gaseous MoMeF, name: fluoro(methyl)molybdenum; binary-encounter-Bethe (BEB) theory on Hartree-Fock orbitals with an ωB97M-V threshold (remark: not checked against measurements; Hartree-Fock's electronic state may differ from DFT's); total cross section for ionization by electron impact at 70 eV: 8.92 Å²; total cross section for ionization by electron impact at 100 eV: 8.84 Å²; total cross section for ionization by electron impact at 200 eV: 7.27 Å²; total cross section for ionization by electron impact at 500 eV: 4.42 Å²; total cross section for ionization by electron impact at 1000 eV: 2.72 Å²
rhombohedral Bi2Te3 [R-3m], interstitial Cu, with the pure elements as reservoirs; rev-vdW-DF2 with HSE06 band edges (remark: a lower state may be missing; not checked against measurements); defect formation energy E^f for a mid-gap Fermi level: 0.47 eV; favored charge state for the Fermi level at the gap center: 1 e
the reaction Ni(EtCp)2* → Ni(EtCp)* + (EtCp)* on Si-terminated NiSi2(111); RPBE//rev-vdW-DF2 (remark: the path may rise further; only an estimate, as no saddle converged); transition-state energy relative to the adsorbed reactant: 0.77 eV; transition-state energy referenced to the vapour-phase reactant: 0.66 eV
Pt(111), with a quarter layer of O in fcc hollows (2×2), reaction Ru(dmbd)(CO)3 → C9H9O3Ru* + H* (dissociative adsorption; dmbd = 2,3-dimethylbutadiene), 1.07 nm² cell; r2SCAN+rVV10; zero-point vibrational contribution to ΔE_ads in the pre-reaction state: 0.00 eV